compound & system & functional & remark & C_Q(⁶⁷Zn) [MHz] & asymmetry η$_Q$ of the quadrupole coupling tensor \\
\hline
amorphous InGaZnO4 (cooled at 270 K/ps) & Zn atom (bonded to 5 O at 1.97 to 2.12 Å), defect-free, quenched sample 6 & r2SCAN & such values missed their lab check; a learned potential made the glass; the sign means little, as η is near 1 & -6.1 & 0.96 \\